Computed values

With GGA-PBEsol, we obtain for a tantalum-for-molybdenum substitution (Ta_Mo) (8-fold site) in Nb₃WMo₄ intermetallic (P4/mmm) (doped with 12.5% tantalum) an average DOS within approximately ±0.4 eV of the Fermi level of 0.607 states/eV per atom.